First-principles data

HSE06 run on N on O's site in amorphous In-Ga-Zn oxide (In:Ga:Zn = 3:1:2), at an O site originally bonded to In at 2.08 Å, In at 2.09 Å, In at 2.12 Å (remark: a learned potential made the glass; not checked against measurements, and a related check on crystals missed; the RPA puts such levels lower in energy; one site in one model) finished: (+/-) CTL below the CBM = 0.56 eV
r²SCAN run on an interstitial O2 molecule in amorphous In-Ga-Zn oxide (In:Ga:Zn = 2:1:2), at a site beside a void where it rests at charge 0 as a triplet O2 molecule, with O bonded to no metal, and O bonded to no metal (remark: a learned potential made the glass; not checked against measurements, and a related check on crystals missed; one site in one model; in a larger cell the conduction band may take its electrons) finished: (0/2-) CTL below the CBM = -0.05 eV, (-/2-) CTL below the CBM = -0.29 eV